- Zr12Ir2TeSe3 (P-6): PET-OMat-S (machine-learned potential) cell volume per atom 20.6 Å³ per atom
- Cs₂AcBiTe₄ (P2/m, No. 10): MACE-MPA-0 (machine-learned potential) cell volume per atom 44.3 Å³ per atom
- Pb8Cd2Te3SSe6 (Pm): GAM (remark: doubtful: it includes the strain energy of another functional's geometry) ΔE_mix vs. R3m Pb₄CdS₂Se₃ and R3m Pb₄CdTe₂Se₃ 3.070 meV/atom
- Ga₃AlN₃As (Pm, No. 6), neutral Vac_Ga center (site 1 of 6), vs. pure elements, 32 atoms/cell: MACE-MPA-0 (machine-learned potential) defect formation enthalpy ΔH_f 1.22 eV